Computed values

Calculations on trigonal LiY<sub>6</sub>Al<sub>3</sub>Se<sub>14</sub> (space group P3, #143) with r²SCAN+rVV10 yield a bulk modulus B of 58 GPa.

With DFT-r2SCAN, we obtain for DyNiCuSi2 (space group I-4m2) a formation energy from the elements of -0.76 eV/atom.